the decomposition of surface-bound CH3O to surface-bound HCHO and hydrogen adatom on Mo(111) was studied in RPBE//rev-vdW-DF2, where its energy barrier for the surface reaction from the adsorbed initial state equals 0.81 eV.